According to r2SCAN on r2SCAN+rVV10 geometries, a surface O atom (bonded to Si, and to Sn of the adsorbate; 0.1 Å above the adsorbate-free surface's top heavy atom; one of 2 alike) beside the adsorbed product of the step O-H* + O-SnCl3* → (O)2SnCl2* + HCl (earlier: SnCl4 binds at O-H and loses Cl as HCl) on amorphous SiO2 with 4.1 OH groups/nm² (adsorbate coverage of 0.69 per nm²) (remark: one small patch, and a learned potential made the glass; the surface is metastable, as it has a lower form; the product may have lower forms) has a ground-state partial charge on O from Bader analysis of -1.43 e, a Bader charge of O with the core hole (hole charge included) of -0.81 e and a full span of initial-state O 1s XPS shifts within the set of like atoms (highest − lowest) of 0.15 eV. According to r2SCAN on r2SCAN+rVV10 geometries, a surface O atom (bonded to 3 Hf, and to Zr of the adsorbate; 0.5 Å below the adsorbate-free surface's top heavy atom; one of 2 alike) beside the adsorbed product of the step Zr(NMe2)4 → Zr(NMe2)3* + NMe2* on bare monoclinic-phase HfO2 (-111) substrate (adsorbate coverage of 0.76 per nm²) (remark: the product may have lower forms) has a ground-state partial charge on O from Bader analysis of -1.37 e and a Bader charge of O with the core hole (hole charge included) of -0.84 e. At the r2SCAN on r2SCAN+rVV10 geometries level, an O atom (in a molecule with no bond to the surface; bonded to H and C; donating an H bond to O) of intact adsorbed EtCOOH on hydroxylated α-Al2O3(0001), with 15.3 bridging OH per nm² (coverage 0.73 per nm²) shows a ground-state partial charge on O from Bader analysis of -1.29 e, a Bader charge of O with the core hole (hole charge included) of -0.74 e and a Bader electrons gained by the adsorbate upon core-hole creation (overestimates the charge transfer) of 0.12. At the DFT (r2SCAN) level, Al on La's site next to a vacancy of La in hexagonal La2O3 (P-3m1) (charge -3, atom: O with 1 Al at 1.79 Å and 2 La at 2.30 Å, 1.8 Å from the defect) shows a ground-state q_Bader(O) of -1.47 e and a change in O Bader charge relative to the perfect crystal of -0.11 e. At the r2SCAN on r2SCAN+rVV10 geometries level, a surface O atom (bonded to H and 2 Zr, and to Al of the adsorbate; 0.1 Å above the adsorbate-free surface's top heavy atom) beside the adsorbed product of the step O-H* + AlMe2Cl → O-AlMeCl* + CH4 on hydroxylated monoclinic ZrO2(001) surface (7.5 bridging OH/nm²) (adsorbate coverage of 0.93 per nm²) (remark: the product may have lower forms) shows a ground-state partial charge on O from Bader analysis of -1.38 e and a Bader charge of O with the core hole (hole charge included) of -0.91 e. At the DFT (r2SCAN) level, a Ta–Al defect pair (Ta_Hf–Al_Zr) in HfZrO4 (Pc) (defect with net charge 0 in the polar orthorhombic polymorph, (001) planes occupied alternately by hafnium and zirconium) shows a net atomic charge from Bader analysis for one O atom 4.0 Å from the center of the defect of -1.30 e and a net atomic charge from Bader analysis for one Hf atom 5.3 Å from the center of the defect of 2.65 e. At the DFT (r2SCAN) level, a Ti–Mg defect pair (Ti_In–Mg_In) in bixbyite In2O3 (Ia-3) (charge 0, on the In site with 6 O at 2.18 Å and the In site with 6 O at 2.13 to 2.23 Å, atom: O with 1 Ti at 2.06 Å, 2 In at 2.13 to 2.20 Å and 1 Mg at 2.15 Å, 2.1 Å from the defect) shows a ground-state q_Bader(O) of -1.32 e and a change in O Bader charge relative to the perfect crystal of -0.03 e. According to DFT (r2SCAN), an Al–Al defect pair (Al_Y–Al_Y) in cubic Y2O3 (Ia-3) (charge 0, on the Y site with 6 O at 2.25 to 2.33 Å and the Y site with 6 O at 2.28 Å, atom: O with 1 Al at 1.86 Å and 2 Y at 2.21 to 2.26 Å, 1.9 Å from the defect) has a ground-state q_Bader(O) of -1.52 e and a change in O Bader charge relative to the perfect crystal of -0.05 e.